Computed values

Task: estimate the r²SCAN+rVV10 result for a surface O atom (bonded to H and Hf, and to Hf of the adsorbate; accepting an H bond from O; 0.1 Å above the adsorbate-free surface's top heavy atom) beside intact adsorbed Hf(OiPr)4 on hydroxylated m-HfO2(-111) with terminal and bridging OH coverages of 2.3 and 2.3 nm⁻² (coverage 0.57 per nm²).
Answer: bond length O-H 0.96 Å, bond length O-Hf 2.11 Å, bond length O-Hf (to the adsorbate) 2.27 Å and hydrogen-bond length from H to its acceptor (accepted from O) 2.11 Å

Q: What does r²SCAN+rVV10 give for a surface O atom (bonded to H and Zn, and to Ga of the adsorbate; 0.6 Å above the adsorbate-free surface's top heavy atom) beside the adsorbed product of the step O-H* + Ga(NMe2)3 → O-Ga(NMe2)2* + HNMe2 on (0001) face of wurtzite-structure ZnO after hydroxylation, carrying 5.6 OH bridges per nm² (coverage 0.92 per nm²) (remark: the slab has an unscreened polarization field; the product may have lower forms)?
A: The bond length O-H is 0.96 Å, the bond length O-Zn is 1.99 Å and the bond length O-Ga (to the adsorbate) is 1.94 Å.

Task: estimate the r²SCAN+rVV10 result for a surface O atom (bonded to H and Ge, and to Al of the adsorbate; 0.1 Å below the adsorbate-free surface's top heavy atom) beside the adsorbed product of the step O-H* + AlMe2(OiPr) → O-AlMe(OiPr)* + CH4 on Ge(100)-2×1 surface saturated with H–Ge–Ge–OH dimers, all oriented the same way within a row (coverage 0.78 per nm²) (remark: the product may have lower forms).
Answer: bond length O-H 0.96 Å, bond length O-Ge 1.91 Å and bond length O-Al (to the adsorbate) 1.93 Å

Q: What does r²SCAN+rVV10 give for a surface O atom (bonded to H and 2 Ti; 1.2 Å below the adsorbate-free surface's top heavy atom) beside reacted NF3 (split into NO (with O from the slab, with no bond to the surface) and 3 × F (on Ti)) on hydroxylated anatase TiO2(001), with 4.7 terminal OH per nm² (coverage 0.78 per nm²) (remark: the real surface's full reconstruction is left out; other products may be lower)?
A: The bond length O-H is 0.97 Å, the shortest bond length O-Ti is 1.90 Å and the longest bond length O-Ti is 2.08 Å.

Q: What does r²SCAN+rVV10 give for a surface O atom (bonded to H and Si, and to Ru of the adsorbate; level with the adsorbate-free surface's top heavy atom) beside the adsorbed product of the step O-Ru(C5H5)* + HCOOH → O-Ru(O2CH)* + CpH (earlier: RuCp2 binds at O-H and loses Cp as CpH) on α-cristobalite SiO2(101) with 4.9 single silanols per nm² (coverage 0.61 per nm²) (remark: the product may have lower forms)?
A: The bond length O-H is 0.96 Å, the bond length O-Si is 1.68 Å and the bond length O-Ru (to the adsorbate) is 2.17 Å.

Task: estimate the r²SCAN+rVV10 result for an O atom (in a molecule with no bond to the surface; bonded to H and C; accepting 2 H bonds from O, donating an H bond to O) of intact adsorbed BuOH on hydroxylated (0001) surface of α-Al2O3 with a bridging OH density of 15.3 nm⁻² (coverage 0.73 per nm²).
Answer: bond length O-H 1.00 Å, bond length O-C 1.42 Å, shortest hydrogen-bond length from H to its acceptor (accepted from O) 1.95 Å, hydrogen-bond length from H to its acceptor (donated to O) 1.65 Å and height above the adsorbate-free surface's top heavy atom 2.3 Å

Task: estimate the r²SCAN+rVV10 result for a surface O atom (bonded to H and Ta, and to Hf of the adsorbate; 1.9 Å below the adsorbate-free surface's top heavy atom) beside intact adsorbed HfCl4 on amorphous Ta2O5 with 4.7 OH groups/nm² (coverage 0.79 per nm²) (remark: one small patch, and a learned potential made the glass; the surface is metastable, as it has a lower form).
Answer: bond length O-H 0.96 Å, bond length O-Ta 2.12 Å and bond length O-Hf (to the adsorbate) 2.13 Å

Task: estimate the r²SCAN+rVV10 result for a surface O atom (bonded to H and Zr, and to Si of the adsorbate; 0.1 Å above the adsorbate-free surface's top heavy atom) beside intact adsorbed Si2H6 on hydroxylated monoclinic ZrO2(-111), with 4.5 bridging OH per nm² (coverage 0.75 per nm²) (remark: a bond of the surface opens).
Answer: bond length O-H 0.96 Å, bond length O-Zr 2.17 Å and bond length O-Si (to the adsorbate) 1.85 Å

Task: estimate the r²SCAN+rVV10 result for a surface O atom (bonded to H and La, and to Al of the adsorbate; 0.2 Å above the adsorbate-free surface's top heavy atom) beside the adsorbed product of the step O-H* + O-AlMe2* → (O)2AlMe* + CH4 (earlier: AlMe3 monomer binds at O-H and loses Me as CH4) on hydroxyl-covered hexagonal La2O3(0001) bearing 10.0 OH groups per square nanometer (coverage 0.83 per nm²) (remark: one of several forms of this termination; the surface is metastable, as it has a lower form; the product may have lower forms).
Answer: bond length O-H 0.96 Å, bond length O-La 2.53 Å and bond length O-Al (to the adsorbate) 1.84 Å

Task: estimate the r²SCAN+rVV10 result for an O atom (bonded to H and C, and to Al of the surface) of intact adsorbed iPrOH on clean (111) surface of aluminum (coverage 0.91 per nm²).
Answer: bond length O-H 0.97 Å, bond length O-C 1.47 Å, bond length O-Al (to the surface) 2.00 Å and height above the adsorbate-free surface's top heavy atom 2.3 Å